Computed values

L1₂-ordered Pt₃Ag, Ir atom occupying an Ag lattice site (Ir(Ag)), substitution level 1/8
functional: DFT-r2SCAN
substitution energy E_sub: 0.31 eV

β-PbO₂ in P4₂/mnm, Pt atom occupying a Pb lattice site (Pt(Pb)), substitution level 1/8
functional: vdW-DF2
remark: doubtful: the cell isn't fully relaxed
substitution energy E_sub: 0.89 eV

roquesite (CuInS₂), Lu atom occupying an In lattice site (Lu(In)), substitution level 1/8
functional: DFT-HSE06
remark: doubtful: it includes the strain energy of another functional's geometry
substitution energy E_sub: -2.86 eV

intermetallic Ti₂Nb₅Mo in I4/mmm, Ta atom occupying a Nb lattice site (Ta(Nb)) (14-fold site), substitution level 1/20
functional: SevenNet-l3i5 (machine-learned potential)
substitution energy E_sub: 0.00 eV

RhTeBr in P3m1, Mn atom occupying a Rh lattice site (Mn(Rh)), substitution level 1/9
functional: DFT-HSE06
remark: doubtful: it includes the strain energy of another functional's geometry
substitution energy E_sub: 0.14 eV

intermetallic Mg₂Ga in P31c, In atom occupying a Ga lattice site (In(Ga)) (site 1 of 2), substitution level 1/18
functional: OFR2
remark: doubtful: the cells may differ in a second way, such as a distortion that only some of them made, so their differences needn't come from the stated change
substitution energy E_sub: 0.41 eV

CaNi2Zn3 in P6/mmm, Fe substituting for Ni, 1 in 12
functional: DFT-PBEsol
substitution energy E_sub: 1.06 eV

scandium indium aluminum carbide (Sc₂InAlC) in P4/mmm, Sn atom occupying an In lattice site (Sn(In)), substitution level 1/6
functional: DFT-r2SCAN
substitution energy E_sub: -0.22 eV